Calculated properties

antifluorite K2S; HSEsol; net spin moment: 0.00 Bohr magnetons per atom
Li2Ag5F12 (Pnnn); r²SCAN; net spin moment: 0.05 Bohr magnetons per atom